Simulation summary

solid LaCl3 (space group P63/m), etch reaction LaCl3(s) + 3 CH3COOH(g) → La(CH3COO)3(g) + 3 HCl(g) | rev-vdW-DF2//r2SCAN+rVV10 (remark: only r2SCAN+rVV10 has a lab check's verdict) | overall reaction energy per atom removed 2.71 eV
fluorinated monoclinic ZrO2(-111), with 18.0 F per nm², reaction Zr* + 4 F* + 3 HCOOH(g) → Zr vacancy + ZrF(HCOO)3(g) + 3 HF(g) at a top Zr atom (originally bonded to 6 F; already out on the surface, 6.4 Å from its lattice site), in a rebuilt form of the surface, 1.33 nm² cell | r2SCAN+rVV10 (remark: this method missed its lab check on which materials etch; the surface has many rebuilt forms, and lower ones may exist; the surface is metastable, as it has a lower form) | overall reaction energy per atom removed 3.02 eV
α-AlF3(01-12) at its sixfold-coordinated site, reaction Al* + 3 F* + 2 Sn(acac)2(g) → Al vacancy + AlF(acac)2(g) + 2 SnF(acac)(g) at a top Al atom (originally bonded to 6 F), 1.92 nm² slab cell | HSE06-D3(BJ)//r2SCAN+rVV10 (remark: r2SCAN+rVV10 missed its lab check on which materials etch) | overall reaction energy per atom removed 3.74 eV
solid SnF4 (space group I4/mmm), etch reaction SnF4(s) + 3 CF3COOH(g) → SnF(CF3COO)3(g) + 3 HF(g) | ωB97M-V//r2SCAN+rVV10 (remark: only r2SCAN+rVV10 has a lab check's verdict) | overall reaction energy per atom removed 1.72 eV